{"formula": "Lu3Mn3Ga2Si", "sg": "P-62m", "xc": "r2SCAN", "bulk modulus K [GPa]": 82}
{"formula": "Ta2Rh3Ge", "sg": "P63/mmc", "xc": "r2SCAN", "ρ [g cm⁻³]": 13.55, "energy relative to the most stable decomposition products [meV/atom]": 181, "cohesive energy per atom [eV/atom]": 6.46, "total density of states (TDOS) at E_F [per eV per atom]": 0.60}
{"formula": "Ba3Si6O9N4", "sg": "P3", "xc": "r2SCAN", "magnetic moment [μ_B/atom]": 0.0}
{"formula": "Cd17Tl2", "sg": "R-3m", "xc": "r2SCAN, with independent particles", "film extinction coefficient at 248 nm": 2.07, "real part of the film's complex refractive index at 248 nm": 0.29}
{"formula": "tetragonal TiCuSiAs", "sg": "P4/nmm", "xc": "PBEsol", "magnetic moment [μ_B/atom]": 0.0}
{"formula": "CaCu4In", "sg": "F-43m", "xc": "r2SCAN", "magnetic moment [μ_B/atom]": 0.0}
{"formula": "cubic MgPt7", "sg": "Fm-3m", "xc": "r2SCAN", "magnetic moment [μ_B/atom]": 0.0}
{"formula": "tetragonal CaMg3SiN4", "sg": "I4_1/a", "xc": "r2SCANh", "remark": "without LO-TO splitting", "highest optical phonon frequency at Γ [cm⁻¹]": 897}
{"formula": "monoclinic CaBi4O9", "sg": "P2/c", "xc": "r2SCAN", "κ_L along a at 300 K (BTE, r2SCAN) [W m-1 K-1]": 1.48, "κ_lat,b (300 K, BTE, r2SCAN) [W m-1 K-1]": 1.38, "c-axis lattice thermal conductivity at 300 K from the Boltzmann transport equation with r2SCAN [W m-1 K-1]": 1.81, "phonon mean-free-path at a normalised accumulated thermal conductivity of 0.5 at 300 K (Peierls–Boltzmann equation, r²SCAN) [nm]": 19.1, "average LTC at 300 K excluding isotope scattering, from r2SCAN Boltzmann transport calculations [W m-1 K-1]": 1.56, "four-phonon scattering fraction for heat-carrying modes at 300 K from the Boltzmann transport equation with r2SCAN [%]": 9.7}
{"formula": "antifluorite Mg2Si", "case": "gap: G0W0", "xc": "r2SCAN with the gap of G0W0 from r2SCAN, with independent particles", "maximum principal long-wavelength index of refraction": 3.56, "effective single-oscillator energy [eV]": 3.5}
{"formula": "CaMg2N2", "sg": "P-3m1", "xc": "r2SCAN+rVV10", "magnetic moment [μ_B/atom]": 0.0}
{"formula": "tetragonal NaDyO2", "sg": "I4_1/amd", "xc": "r2SCAN", "G-modulus [GPa]": 65, "Young's modulus [GPa]": 163}
{"formula": "monoclinic SnNb5Se8", "sg": "C2/m", "xc": "r2SCAN", "E_form [eV/atom]": -0.9}
{"formula": "rhombohedral LuBiS3", "sg": "R3c", "xc": "HSE06", "calculated E_g [eV]": 2.7}
{"formula": "Ca2LaTaO6", "sg": "Pc", "xc": "first-order quasi-harmonic phonons in HSE06 (with r2SCAN's k-mesh correction)", "HSE06 volume at 300 K including vibrational effects [Å³/atom]": 13.79, "fraction of the positive expansion contribution compensated by NTE modes (mode Grüneisen parameter γ_i < 0) at 300 K, calculated with HSE06 [%]": 0.00}
{"formula": "cubic Y3In5O12", "sg": "Ia-3d", "xc": "r2SCAN", "clamped-ion dielectric permittivity ε(∞)": 4.18, "minimum optical phonon frequency at q = 0 [cm⁻¹]": 61, "wavenumber of the highest vibrational mode at the Brillouin zone center with TO–LO splitting [cm⁻¹]": 686}
{"formula": "cubic Cd4Al6O13", "sg": "I-43m", "xc": "r2SCAN+rVV10", "volume [Å³/atom]": 14}
{"formula": "rhombohedral ZnInPSe", "sg": "R3m", "xc": "HSE06", "calculated E_g [eV]": 1.7}
{"formula": "HfZrN2", "sg": "P4/mmm", "xc": "r2SCAN", "volume [Å³/atom]": 12}
{"formula": "rhombohedral GaSi2P", "sg": "R3m", "xc": "an optimally tuned hybrid (PBE-based, with a spin-orbit correction)", "calculated smallest vertical gap minus fundamental gap at the optimally tuned hybrid level [eV]": 0.48}
{"formula": "Zr2CO", "sg": "R-3m", "xc": "r2SCAN", "magnetic moment [μ_B/atom]": 0.0}
{"formula": "rhombohedral Y2FeAl3", "sg": "R-3m", "xc": "r2SCAN+DMFT at 600 K with a fixed double counting, paramagnetic, from the conductivity under 0.5 eV", "effective plasma frequency ω_p from the DMFT optical spectral weight below 0.5 eV [eV]": 3.92}
{"formula": "Ga3Te4", "sg": "P-43m", "xc": "r2SCAN+rVV10", "reflectance difference between polarizations at 633 nm [points]": 0, "mean interband contribution to Im ε between 800 and 2500 nm": 2.9, "volume-normalized absorption cross-section of a small spherical particle in water, averaged over λ = 700–1350 nm [μm² per μm³]": 13.0, "volume-normalized absorption cross-section of a small spherical particle in water, averaged over λ = 400–700 nm [μm² per μm³]": 6.7}
{"formula": "orthorhombic BaBe2Si2O7", "sg": "Pmn2_1", "xc": "r2SCAN", "phonon mean-free-path at a normalised accumulated thermal conductivity of 0.5 at 300 K (Peierls–Boltzmann equation, r²SCAN) [nm]": 21.6, "average LTC at 300 K excluding isotope scattering, from r2SCAN Boltzmann transport calculations [W m-1 K-1]": 5.86, "four-phonon scattering fraction for heat-carrying modes at 300 K from the Boltzmann transport equation with r2SCAN [%]": 5.4}
{"formula": "orthorhombic Mg2ZnTe3(010) surface", "sg": "Cmc2_1", "xc": "r2SCAN", "γ_surf [J m-2]": 0.3}
{"formula": "In4AsP3", "sg": "Amm2", "xc": "HSE06", "remark": "without LO-TO splitting", "highest optical phonon frequency at Γ [cm⁻¹]": 327}
{"formula": "MgVO3", "sg": "Cmcm", "xc": "Boltzmann equation in r2SCAN+U", "remark": "without scattering by spins", "κ_L,max/κ_L,min at 300 K from the r²SCAN+U phonon BTE": 1.34, "lattice thermal conductivity along the least conductive direction at 300 K (BTE, r2SCAN+U) [W m-1 K-1]": 10.57, "orientation-averaged phonon thermal conductivity at T = 300 K from r²SCAN+U Boltzmann transport calculations [W m-1 K-1]": 12.94, "mean phonon thermal conductivity κ_ph at 300 K and 20 nm grain size calculated using r2SCAN with a Hubbard U correction [W m-1 K-1]": 4.99}
{"formula": "tetragonal Pd5ZnP", "sg": "P4/mmm", "xc": "r2SCAN", "bulk modulus K [GPa]": 175}
{"formula": "trigonal AlSiCN", "sg": "P3m1", "xc": "a calculation of effective masses (r2SCAN on HSE06's structure, without spin-orbit coupling)", "magnitude of the exchange splitting of the conduction band edge [eV]": 0.00, "CB to CB+1 separation ΔE at the CBM k-point [eV]": 4.74, "smallest energy separation to the next band among states near the valence band maximum [eV]": 0.00, "minimum eigenvalue of the hole effective-mass tensor [m_0]": 0.77, "hole effective mass in the heaviest direction [m_0]": 4.95, "energy separation between the VBM and the opposite-spin valence band edge [eV]": 0.00}
{"formula": "CrSbO4", "sg": "I41md", "xc": "r2SCAN+U", "largest local moment [Bohr magnetons]": 2.41, "magnetic polarization J [T]": 0.00, "ferromagnetic stabilization energy relative to the lowest competing magnetic order [meV per magnetic atom]": -9}
{"formula": "monoclinic NaFe3Al9", "sg": "C2/m", "xc": "r2SCAN", "E_form [eV/atom]": -0.1}
{"formula": "orthorhombic Zr4CuO2", "sg": "Cmcm", "xc": "r2SCAN, from the optical spectrum", "plasma frequency of the Drude term [eV]": 3.34}